DFT results

DFT (PBEsol) gives SnSi3O8 (Cmmm) (+2.4% uniaxial strain along [100]) an a-axis length of 6.185 Å, a lattice constant b of 6.234 Å, a lattice parameter c of 5.626 Å, a crystal density of 5.067 g cm⁻³, a nearest-neighbor distance averaged over all atoms of 1.813 Å and a minimum distance from Si to its nearest neighbors of 1.776 Å.